DFT results

Compound	Space group	Case	Method	Result
Hf2Au3Cu	-	thin film exposing the (110) face, thickness ≈ 7 Å, Hg substituted for the outermost Au	r²SCAN	D(E) averaged from about 0.2 eV below to about 0.2 eV above E_F 0.435 states/eV per atom
(100)-oriented ordered CdS0.4Se0.6 surface	I-4m2	8.5 Å slab	HSE	ionisation energy 6.3 eV